Simulation summary

DFT-r2SCAN predicts that Cd1 Ge1 In2 N4 (Pmn2₁, #31) (temperature: 300) has a lattice thermal conductivity along [001] at 300 K obtained by solving the BTE with r2SCAN force constants of 31.96 W/mK.